orthorhombic disilicon dinitride oxide, interstitial P diffusion, +1 charge state by RPA+ on HSE06's orbitals (remark: this method missed its lab check) → E_mig for diffusion along [0 0 1] 0.99 eV